DFT results

| crystal | space group | functional | strongest Raman line [cm-1] | strongest Raman line percent of area | strongest Raman line efficiency [×10⁻⁹ per cm per sr] | total Raman efficiency [×10⁻⁹ per cm per sr] | mean electronic permittivity |
|---|---|---|---|---|---|---|---|
| Hf3GeO8 | P-43m | r2SCAN | 287 | 41 | 200 | 480 | 4.58 |
| LaY7O12 | I212121 | r2SCAN | 366 | 15 | 37 | 240 | 3.79 |
| MgZn2WN4 | I-42m | r2SCAN | 899 | 74 | 960 | 1300 | 5.86 |
| ordered AlSb0.75As0.25 | P-43m | r2SCAN+rVV10 and r2SCAN | 326 | 65 | 1600 | 2400 | 9.79 |
| Ag2ZnSiTe4 | I-4 | r2SCAN+rVV10 and r2SCAN | 151 | 46 | 9400 | 21000 | 9.25 |
| Zn2MoO4(SeO3) | P21 | r2SCAN | 947 | 22 | 260 | 1200 | 3.57 |
| SrCa2WN4 | Pmn21 | r2SCAN | 435 | 16 | 120 | 760 | 4.64 |
| YZrF7 | P21 | r2SCAN | 636 | 24 | 12 | 48 | 2.22 |